- Ru (P63/mmc), B_i-N_i defect pair, supercell of 96 sites, d(B–N) = 2.70 Å, 2 host neighbors in common, CN(B–Ru) = 6, CN(N–Ru) = 6: r²SCAN V_rel(pair) − ΣV_rel(isolated defects) -0.2 Å3, maximum host-atom displacement 0.21 Å, q_Bader(B) -0.03 e, closest B-Ru contact 2.02 Å, q_Bader(N) -1.08 e, closest N-Ru contact 2.00 Å
- ZnSe, substitutional Ag on the Zn site (Ag_Zn), lowest-energy configuration for each charge state: DD-r2SCAN (remark: not checked against measurements) lowest principal value of the force dipole tensor at defect charge q = 0 (positive when it dilates the crystal) 0.4 eV, median of the three elastic dipole tensor eigenvalues for the defect with charge 0 (positive when the crystal tends to expand) 4.0 eV, largest principal value of the elastic dipole tensor in charge state 0 (positive for lattice expansion) 4.0 eV
- pristine Pt(111), ordered monolayer of the phosphonic acid C11H26NO3P (R-PO(OH)2 → RPO3H* + ½ H2, R = 11-aminoundecyl), areal density 3.75 nm⁻², 1-molecule supercell: optB88-vdW on rev-vdW-DF2 geometries (remark: not checked against measurements) ΔE_rxn per molecule (vs uncoated surface + gas, negative if favourable) -2.30 eV
- a-GaZnO (Ga:Zn = 1:1), O atom (neighbours Ga at 1.86 Å (which has 5 O), Zn at 1.93 Å (4 O), Zn at 1.95 Å (5 O); 3.22 Å from the defect) at an O vacancy (charge +2; the missing O was bonded to 1 Ga and 3 Zn; nearest metals Ga at 2.5 Å, Zn at 2.6 Å, Zn at 2.7 Å, Zn at 2.8 Å and Ga at 3.6 Å): r2SCAN with a full core hole (remark: such values missed their lab check; a learned potential made the glass; includes a lasting rearrangement of the glass) O K-edge NEXAFS onset shift referenced to the same atom without the defect -0.86 eV, shift of the intensity-weighted mean energy of the O K-edge absorption vs. the same atom with the defect absent -0.02 eV
- amorphous indium gallium zinc oxide with an atomic ratio of In:Ga:Zn = 3:2:1, O atom (bonded to 3 In and 1 Ga at 1.97 to 2.22 Å), melt-quench model no. 4, without defects: r²SCAN (remark: such values missed their lab check; a learned potential made the glass) C_Q(¹⁷O) 2.41 MHz, asymmetry parameter of the nuclear quadrupole interaction 0.32
- transfer of one oxygen atom from HCOOH* to the surface, leaving CHOH*, on Ir(211) initially covered with 1.6 Cp rings/nm², surface cell area 1.82 nm²: harmonic transition-state theory on r2SCAN+rVV10//rev-vdW-DF2 (remark: the same calculation in rev-vdW-DF2 missed its lab check on clean surfaces' barriers; any barrier to entering the layer is left out) log10(reaction probability per collision from the gas) at 300 °C, site blocking by the layer ignored -0.1
- α-cristobalite SiO2(101) with 4.9 single silanols per nm², band of the bend of OH bonded to Si (mixed with the Si-O stretch of O bonded to Hf and Si; the lower in wavenumber of 2 such; one mode per cell) at the reacting site after the step Hf-O-H* + SiH(NMe2)3 → Hf-O-SiH(NMe2)2* + HNMe2 (earlier: HfCl4 binds at O-H and loses Cl as HCl, then H2O replaces the grafted group's Cl with OH, releasing HCl (three times)), 1.6 nm² cell: r2SCAN+rVV10 (remark: not checked against measurements; the product may have lower forms) integrated IR absorption intensity per cell, polarised along the surface normal 29 km/mol
- homogeneous gas reaction in which Ru(CH2CHCHCH2)(CO)2 oxidatively adds H2O to afford RuH(CH2CHCHCH2)(OH)(CO)2: ωB97X-D3(BJ) (remark: a species has a lower, rearranged form) O···H distance for the cleaved bond in the product 2.53 Å, O–H Mayer bond order in the product (broken bond) 0.00, newly formed Ru–O bond distance in the product 2.09 Å, Ru-O Mayer BO (bond formed, product) 0.69, newly formed Ru–H bond distance in the product 1.58 Å, Ru-H Mayer BO (bond formed, product) 0.88
- GaN, substitutional Si on the Ga site adjacent to substitutional Cd on the Ga site (Si_Ga–Cd_Ga), charge +1, spin 1/2, about C1 symmetry, nucleus: Si with 4 N at 1.74 to 1.80 Å, part of the defect, 3.92 Å from the atom with the most spin: PBEsol on HSE06 geometries integrated spin magnetization in the atom's Voronoi volume 0.000 electrons
- cubic diamond (C), substitutional Pd impurity (Pd_C), charge -2, spin 1, about C3v symmetry, nucleus: C with 4 C at 1.54 to 1.57 Å, 2.91 Å from the atom with the most spin, mean of 6 alike: r2SCAN on HSE06 geometries (remark: in a test radical the isotropic part was over 25% off the all-electron value) carbon-13 contact hyperfine coupling 6.90 MHz, anisotropic ¹³C HFC A_aniso (A∥ = A_iso + 2A_aniso) 0.61 MHz
- Wulff shape of θ (C2/m) Al2O3, with water at a chemical potential of -1.5 eV from a free molecule's energy at 0 K, built from the faces (-201), (001), (010), (100): r2SCAN+rVV10 (remark: not checked against measurements) A_(100)/A_tot 34 %, A_(001)/A_tot 24 %, A_(-201)/A_tot 18 %, A_(010)/A_tot 24 %
- non-crystalline Ga2O3, Ga atom (bonded to 4 O; 2.65 Å from the defect) at an O vacancy with one H 3.0 Å away (charge -1; as H on metal; the missing O was bonded to 3 Ga; the metals nearest to the vacant site are Ga at 1.0 Å, Ga at 1.8 Å, Ga at 2.5 Å, Ga at 3.0 Å and Ga at 3.2 Å): HSE06 on r2SCAN geometries (remark: such values missed their lab check; a learned potential made the glass; metals trap two of the electrons; includes a lasting rearrangement of the glass) C_Q(⁷¹Ga) 38.7 MHz
- amorphous In-Zn oxide (In:Zn = 1:1), O atom (neighbours Zn at 1.93 Å (which has 3 O), In at 2.19 Å (6 O), In at 2.20 Å (6 O), In at 2.32 Å (5 O); 2.56 Å from the defect) at an O vacancy (charge +2; the missing O was bonded to 2 In and 2 Zn; nearest metals Zn at 2.4 Å, In at 2.5 Å, Zn at 2.7 Å, In at 2.8 Å and Zn at 2.9 Å): LAK with a full core hole on r2SCAN geometries (remark: such values missed their lab check; a learned potential made the glass) O K-edge NEXAFS onset shift referenced to the same atom without the defect -0.19 eV, shift of the intensity-weighted mean energy of the O K-edge absorption vs. the same atom with the defect absent 0.03 eV
- a-InGaO (In:Ga = 1:1), O atom (bonded to 2 In and 1 Ga; 2.95 Å from the defect) at an O vacancy (charge +2; the missing O was bonded to 3 In and 1 Ga; nearest metals In at 2.1 Å, Ga at 2.2 Å, In at 2.3 Å, In at 2.6 Å and Ga at 3.4 Å): LAK on r2SCAN geometries (remark: such values missed their lab check; a learned potential made the glass) C_Q(¹⁷O) 4.80 MHz
- non-crystalline InGaZnO4, H atom (neighbours Zn at 1.71 Å (which has 3 O), Zn at 1.76 Å (3 O); nearest O at 2.82 and 2.90 Å) at an O vacancy holding one H (charge 0; as H on metal; the missing O was bonded to 1 Ga and 2 Zn; nearest metals Ga at 1.9 Å, Zn at 1.9 Å, Zn at 2.2 Å, Zn at 3.4 Å and Ga at 3.8 Å): r²SCAN (remark: not checked against measurements; a learned potential made the glass; it may ionize in a larger cell; this form is never the stable one in HSE06) ¹H isotropic hyperfine coupling constant 101 MHz, principal ¹H hyperfine coupling constant of least magnitude 95.0 MHz, second-strongest principal hyperfine coupling to the hydrogen-1 nucleus 97.0 MHz, largest-magnitude eigenvalue of the ¹H hyperfine matrix 110 MHz
- a-InGaO (In:Ga = 1:2), O atom (bonded to 1 In and 2 Ga; 2.83 Å from the defect) at an O vacancy (charge +2; the missing O was bonded to 2 In and 1 Ga; nearest metals Ga at 2.2 Å, In at 2.5 Å, Ga at 2.5 Å, In at 2.9 Å and In at 3.5 Å): r²SCAN (remark: such values missed their lab check; a learned potential made the glass; the sign means little, as η is near 1) C_Q(¹⁷O) -4.45 MHz, asymmetry parameter of the nuclear quadrupole interaction 0.90
- ZnF2(110), ligand transfer F* + B(CH3)3 → CH3* + BF(CH3)2, which hands CH3 to a top Zn atom (originally bonded to 5 F), 1.65 nm² cell: r2SCAN+rVV10 C-Zn separation at the saddle point (bond formed in the reaction) 2.04 Å, B-F separation at the saddle point (bond formed in the reaction) 1.54 Å, B-C separation at the saddle point (bond broken in the reaction) 2.03 Å, F-Zn distance at the transition state, a bond that the reaction breaks, shorter of two 2.24 Å, F-Zn distance at the transition state, a bond that the reaction breaks, longer of two 2.25 Å, lower bound on the imaginary frequency of the transition state 373 cm^-1
- tetragonal MgF2, substitutional Au on the Mg site (Au_Mg): r2SCAN with HSE06 band edges (remark: this method missed its lab check on levels) E_ZPL (hole capture, initial charge -1) 5.44 eV, reorganization energy for hole capture by the q = -1 defect 1.67 eV, average phonon energy for hole capture in charge state -1 55 meV, Huang–Rhys factor S (lower bound, hole capture, q = -1) 30.5, classical barrier ΔEb for non-radiative hole capture in the -1 charge state 2.12 eV, PL band width W(300 K) for hole capture by the -1 state 0.80 eV
- HCl-mediated Ge–O bond scission in the GeO model cluster Ge(OH)-OGeOH in water, 3 additional explicit solvent waters, etchant standard state 1 mol/L, etchant pieces together from the start, second alternative route, associative: ωB97M-V/C-PCM//B3LYP-D4 (remark: this method missed its lab check; rough, as a constrained structure stands in for a saddle) effective activation Gibbs energy at 25 °C (maximum rise above the lowest preceding minimum, reactants included) 37.9 kJ mol⁻¹
- gaseous Mn(MeCp)(CO)2, name: dicarbonyl(methylcyclopentadienyl)manganese: G0W0@ωB97X-D3(BJ)//ωB97X-D3(BJ) (remark: not checked against measurements; a ground state's spin is unsure) binding energy of occupied level 1, counted from the highest, with levels of like energy grouped 6.8 eV, binding energy of occupied level 2, counted from the highest, with levels of like energy grouped 7.2 eV, binding energy of occupied level 3, counted from the highest, with levels of like energy grouped 7.4 eV, binding energy of occupied level 4, counted from the highest, with levels of like energy grouped 7.9 eV, binding energy of occupied level 5, counted from the highest, with levels of like energy grouped 8.1 eV, binding energy of occupied level 6, counted from the highest, with levels of like energy grouped 8.5 eV
- intermediate of the gas-phase ligand exchange Ru(acac)2(CO)2 + AlCl3 → Ru(acac)Cl(CO)2 + Al(acac)Cl2, singlet, with both the old and the new bonds; acac: acetylacetonate: ωB97M-V//ωB97X-D3(BJ) (remark: not checked against measurements) relative enthalpy ΔH at 298 K (isolated reactants taken as zero) -161.2 kJ mol⁻¹
- bare Rh(111), S atom (bonded to H and C, and to 2 Rh of the surface) of intact adsorbed MeSH, coverage 1.01 per nm²: RPBE ΔSCF on r2SCAN+rVV10 geometries (remark: its lab check passed, but had no case like this; at best metastable, as a reacted form is lower) S 2p3/2 BE (vs. EF, one-point calibration to experiment) 164.13 eV
- the first intermediate in the aqueous cleavage of the Si-Si bond of SiF3-SiH2CH3 (a cluster model of carbon-doped silicon) by F⁻, 3 further explicit waters, etchant at 1 mol/L, associative path; at this point: adduct: B3LYP-D4/C-PCM Si–Si distance to the leaving group 2.345 Å
- AlN, substitutional S on the N site adjacent to substitutional Be on the Al site (S_N–Be_Al), charge +1, spin 1/2, about Cs symmetry, nucleus: N with 4 Al at 1.89 to 1.90 Å, 2.89 Å from the atom with the most spin, mean of 2 alike: HSE principal component of A(¹⁴N) with the smallest absolute value 1.07 MHz, ¹⁴N principal hyperfine coupling constant (middle by magnitude) 1.12 MHz, largest-magnitude principal value of the ¹⁴N hyperfine tensor 8.90 MHz, core-polarization contribution to the ¹⁴N isotropic hyperfine coupling constant -2.44 MHz